Computed values

[r²SCAN+rVV10] clean Si(001)-2×1, strained by +1.5% in its plane, reaction SiH2Cl2(g) → SiHCl2* + H* (dissociative adsorption) at the two atoms of one dimer (bare Si and bare Si), 2.44 nm² cell: difference in zero-point energy between the transition state and the adsorbed state = -0.01 eV, ZPE correction to the apparent activation barrier, measured from the separated reactants = -0.01 eV, ΔZPE_ads before reaction = 0.00 eV, zero-point vibrational contribution to the energy of reaction, with the separated reactants as the zero of energy and the product as the final state = 0.02 eV
[r²SCAN+rVV10] H-terminated Ge(001)-(2×1), reaction PH3(g) + H* → PH2* + H2(g) (exchange with a surface group; the two bonds swap partners) at a surface Ge atom, 2.56 nm² cell: difference in zero-point energy between the transition state and the adsorbed state = -0.09 eV, ZPE correction to the apparent activation barrier, measured from the separated reactants = -0.05 eV, ΔZPE_ads before reaction = 0.04 eV, ZPE(separated products) − ZPE(separated reactants) = -0.09 eV
[r²SCAN+rVV10] amorphous SiO2 surface bearing 4.1 OH groups per nm², reaction O-H* + O-SiH(NMe2)2* → (O)2SiH(NMe2)* + HNMe2 (later ligand exchange; following O-H* + SiH(NMe2)3 → O-SiH(NMe2)2* + HNMe2; the grafted Si is bonded to one O of the surface), 1.45 nm² cell (remark: one patch of a glass that a learned potential made): zero-point energy correction to the activation energy = 0.06 eV, zero-point energy correction to the reaction energy to the separated products = -0.01 eV
[r²SCAN+rVV10] otherwise hydrogen-terminated Si(111) surface, reaction Cl* + H* → HCl(g) (recombinative desorption) at two neighbouring top atoms (Si-Cl and Ge-H), 1.15 nm² cell (remark: the saddle may be that of another motion): zero-point energy correction to the activation energy = -0.04 eV
[r²SCAN+rVV10] hydroxylated α-Al2O3(0001) surface (15.3 bridging OH nm⁻²), reaction O-SiMe3* + ZnEt2 → O-ZnEt* + SiMe3Et (inhibitor's displacement; following O-H* + SiMe3(NMe2) → O-SiMe3* + HNMe2; the grafted Si is bonded to one O of the surface), 1.37 nm² cell: difference in zero-point energy between the transition state and the adsorbed state = -0.04 eV, ZPE correction to the apparent activation barrier, measured from the separated reactants = -0.05 eV, ΔZPE_ads before reaction = -0.01 eV, ZPE(separated products) − ZPE(separated reactants) = 0.02 eV